[DFT-r2SCAN] a-InGaZnO4 (low density, 5.24 g/cc), Ga atom (with a share of the trapped electrons; neighbours O at 1.87, 1.90 and 1.92 Å; nearest metal Zn at 2.51 Å; 1.81 Å from the defect) at an O vacancy (charge 0; the missing O was bonded to 1 In, 1 Ga and 1 Zn; nearest metals Zn at 1.6 Å, Ga at 1.8 Å, In at 2.5 Å, Zn at 2.6 Å and In at 3.1 Å) (remark: not checked against measurements; a learned potential made the glass; with the core hole its sign may differ): initial-state gallium 1s core-electron binding energy minus its mean value in the film without defects = -0.01 eV, initial-state chemical shift of the Ga 1s XPS binding energy from the same atom's defect-free value = -0.23 eV